Ta2Si (I4/mcm), interstitial O next to a vacancy of Ta by PBEsol (remark: not checked against measurements) → formation energy relative to that of O's most stable site (extreme Ta-rich limit, where a native defect costs no energy) 3.75 eV, formation energy relative to that of O's most stable site (extreme Si-rich limit, where a native defect costs no energy) 1.07 eV, formation energy relative to that of O's most stable site (chemical potentials midway between their two extremes) 2.04 eV
Al2Ti (Cmmm), interstitial O next to a vacancy of Al, vacancy on the 2b Al site, with the a axis shorter than b by r2SCAN (remark: not checked against measurements) → formation energy relative to that of O's most stable site (extreme Al-rich limit, where a native defect costs no energy) 1.28 eV, formation energy relative to that of O's most stable site (extreme Ti-rich limit, where a native defect costs no energy) 0.51 eV, formation energy relative to that of O's most stable site (chemical potentials midway between their two extremes) 0.90 eV